Calculated properties

amorphous SiO2 surface with an OH density of 4.1 nm⁻², reaction Ru(tmm)(CO)3 → Ru(tmm)(CO)2* + CO (Ru(tmm)(CO)3 = tricarbonyl(trimethylenemethane)ruthenium) at a full inhibitor layer of HCOOH (bound by HCOOH + OH* → CHO2* + H2O; 4.1 per nm²), in-plane cell area 1.45 nm², pressure of the gas 10 Pa; transition-state theory on ωB97M-V//r2SCAN+rVV10 (remark: not checked against measurements; an unconfirmed saddle; one patch of a glass that a learned potential made; the slab has a lower form; with estimated vibrations); activation energy for reaction out of the adsorbed state from the Arrhenius equation at 250 °C: 1.56 eV; log10 of the forward rate constant from the adsorbed state (s⁻¹) at 250 °C: -3.1; base-10 logarithm of the reverse rate coefficient in s⁻¹ at 250 °C: 10.6; log10 of the fraction of impinging molecules that react at 250 °C: -16.3
amorphous Si3N4 film surface with NH2 and NH site densities of 4.3 and 4.3 nm⁻², respectively, reaction Si(OH)(OtBu)3 → C12H27O4Si* + H* (by O-H scission, opening one of the surface's Si-N bonds; Si(OH)(OtBu)3 = tris(tert-butoxy)(hydroxy)silane), in-plane cell area 1.16 nm², pressure of the gas 10 Pa; transition-state theory on optB88-vdW//r2SCAN+rVV10 (remark: r2SCAN+rVV10 missed its lab check on sticking probabilities; a lower path may exist; crowded by its periodic images; its edge-sharing tetrahedra may be unusually reactive; one patch of a glass that a learned potential made; the slab has a lower form); activation energy for reaction out of the adsorbed state from the Arrhenius equation at 250 °C: 0.80 eV; log10 of the forward rate constant from the adsorbed state (s⁻¹) at 250 °C: 4.9; base-10 logarithm of the reverse rate coefficient in s⁻¹ at 250 °C: 1.8; base-10 logarithm of the per-site forward rate in s⁻¹ at 250 °C, assuming no reverse reaction: 4.0